(111) slab in vacuum with 4 cation layers cleaved from bulk cubic ZrO₂ (space group P4̄3m), bare slab, symmetry preserved | r2SCAN on r2SCAN+rVV10 geometries (remark: not checked against measurements) | energy of the crystal that it was cut from relative to the bulk monoclinic (P21/c) phase 112.2 meV per cation